* KInTi₂O₆ (space group C2/c): DFT-r2SCAN energy above hull 31 meV/atom, cohesive energy 5.74 eV/atom, density 3.98 g/cm³
* Mg₂Rh₃Al₅ (space group C2/c): DFT-r2SCAN states at the Fermi level per eV per atom of its element (Rh 4d) 0.46, states at the Fermi level per eV per atom of its element (Al 3p) 0.31
* NaBeMnSe3 (space group Cmcm): DFT-r2SCAN states at the Fermi level per eV per atom of its element (Mn 3d) 0.40, states at the Fermi level per eV per atom of its element (Se 4p) 0.30
* K₃Mn₂SnBr₉ (space group P3̄m1): r2SCAN+U+rVV10 sizes of spin moments (with spin-orbit coupling, Mn) 4.49 μB
* MgCu₃Ga₃ (space group R3̄): DFT-r2SCAN mean Bader basin volume (Mg) 6.1 Å³, mean Bader basin volume (Cu) 16.4 Å³, mean Bader basin volume (Ga) 18.0 Å³
* NaBi₂OsO₆ (space group R3): DFT-r2SCAN hole mass (in the ab plane) 4.4 m_e, hole mass (along c) 3.8 m_e
* Sr₂LaPtO₆ (space group P2₁/c): DFT-r2SCAN magnetisation 0.079 T, spin polarisation at Fermi level -98 %
* Zr6GaSn2 (space group P-62m): DFT-r2SCAN formation energy -0.6 eV/atom
* BaMgNiF7 (space group P21/c): r2SCAN+U volume 13 Å³/atom
* BaPb₂Sn₃Se₆ (space group C2/m), recoil-free γ-ray resonance absorption by tin-119: r2SCAN+rVV10 mean isomer shift against CaSnO3 or SnO2 3.81 mm/s
* RbAmCl₆ (space group C2/m): r2SCAN+rVV10 distance to the next valence band of its spin 0.05 eV
* RbCa₂Cl₅ (space group Immm): r2SCAN + spin-orbit coupling r2SCAN gap with the coupling 5.28 eV
* RbAgZrTe2S (space group P21/m): r2SCAN+rVV10 distance to the next valence band 0.66 eV
* Co4ZnGa5 (space group P4/mmm): DFT-r2SCAN unscreened plasma energy of free electrons 3.86 eV, least unscreened plasma energy over polarisations 2.21 eV, lowest plasmon 17.42 eV, sunlight absorbed by an opaque piece 42 %, daylight through a 10 nm film 20 %, width of hyperbolic range 0.00 eV
* Ni6GaAl (space group P4/mmm): DFT-r2SCAN magnetisation 0.24 T, spin polarisation at Fermi level -59 %
* Sc4Ir2Zn (space group R-3m): DFT-r2SCAN absorption of a small sphere in water (400 to 700 nm) 16 μm²/μm³, absorption of a small sphere in water (700 to 1350 nm) 7.2 μm²/μm³
* Tl₃Ba₂US₆ (space group C2/m): r2SCAN+rVV10 electrons per atom (filled shells, Tl 6s) 1.9, band centre from the valence band top (filled shells, Tl 6s) -4.16 eV, electrons per atom (filled shells, Tl 6p) 0.9, electrons per atom (filled shells, Ba 5p) 6.0, band centre from the valence band top (filled shells, Ba 5p) -12.37 eV, electrons per atom (filled shells, U 6d) 2.7
* K₂CaNpF₈ (space group I4̄m2): r2SCAN+U other spins edge below the valence band top 1.85 eV, other spins edge above the conduction band bottom 1.01 eV
* Pd₆Sn₂Si (space group P6̄2m): DFT-r2SCAN (remark: metallic, and in good metals electrons carry most of the heat) bulk over shear modulus 3.16, longitudinal sound speed 4.63 km/s, transverse sound speed 2.19 km/s, mean sound speed 2.46 km/s, Debye temperature 290 K, minimum lattice thermal conductivity 0.79 W/(m K)
* BaCoNb2O8 (space group P-1): r2SCAN+U electrons per atom (filled shells, O 2p) 4.9, band centre from the valence band top (filled shells, O 2p) -2.01 eV
* C₁₀H₉AgF₃N₃O₃S (space group P1̄): r2SCAN + spin-orbit coupling valence spin splitting 0.00 meV, valence spin splitting coefficient α 0.00 eV Å, conduction spin splitting 0.00 meV, conduction spin splitting coefficient α 0.00 eV Å
* Mg5Ag4Ga4 (space group I4/m): DFT-r2SCAN volume 19 Å³/atom
* La₄PtPS₂ (space group P2/m): r2SCAN+rVV10 elastic constant (C46) 10.6 GPa
* La₅SnGe₂ (space group I4/mcm): DFT-r2SCAN log moment slope with log volume 0.91, hydrostatic bulk modulus 46.1 GPa